DFT results

Q: What does DFT-LDA give for Cd2Zn4S3Se3 (P3m1)?
A: The energy of formation is -0.67 eV/atom.

Task: estimate the hybrid DFT (HSE06) result for La2CuOsSi6 (Amm2, No. 38).
Answer: density of states within about 0.4 eV of the Fermi level 0.268 states/eV per atom and highest zone-centre vibration of the computed cell 419.9 cm⁻¹